DFT results

According to ωB97X-D3(BJ), the reactant complex (RC) of the protolysis MoOCl4(g) + N2H4(g) → MoO(NH2NH)Cl3(g) + HCl(g) (singlet spin state) has a Mo–Cl separation for the bond that undergoes scission in the reaction of 2.30 angstrom, a Mayer bond order of the Mo–Cl bond broken in the reaction of 1.04, a H–N separation for the bond that undergoes scission in the reaction of 1.02 angstrom, a Mayer bond order of the H–N bond broken in the reaction of 0.98, a separation of the molybdenum and nitrogen atoms between which the reaction forms a bond of 2.42 angstrom and a Mayer bond order of the new Mo–N bond made by the reaction of 0.42. At the transition-state theory on PBEsol with r2SCAN+rVV10's prefactor level, a single Mo adatom on the Mo_0.75Zn_0.25 surface alloy on Mo(110) (alloyed in the top layer only) (remark: not checked against measurements; the added element's arrangement is assumed) shows a rate constant k_hop(25 °C) per path, easiest direction of 1.8e-12 s⁻¹, a rate constant k_hop(100 °C) per path, easiest direction of 1.4e-07 s⁻¹, a rate constant k_hop(250 °C) per path, easiest direction of 0.051 s⁻¹ and a rate constant k_hop(400 °C) per path, easiest direction of 62 s⁻¹. According to DD-RSH-CAM, a substitutional vanadium impurity in diamond cubic Si (Fd-3m) (remark: not converged with the cell's size; this method missed its lab check on levels) has a 300 K emission peak width (FWHM) for capture of a CBM electron by the 0 charge state of 0.24 eV. At the harmonic transition-state theory on RPBE//rev-vdW-DF2 level, the reaction Ti(CH3CH(CH2)CH3)(N(CH3)2)2Cl* + H* → Ti(N(CH3)2)2Cl* + CH3CH(CH3)CH3* on Al-terminated Al3Ti(110) shows a lg(k_f/s⁻¹) at 200 °C, site-normalised, unit coverages of 11.5, a lg(k_f/s⁻¹) at 300 °C, site-normalised, unit coverages of 11.9, a lg(k_f/s⁻¹) at 400 °C, site-normalised, unit coverages of 12.1 and a log10 of the reverse rate constant in s⁻¹ at 300 °C, per site at unit coverages of -6.1.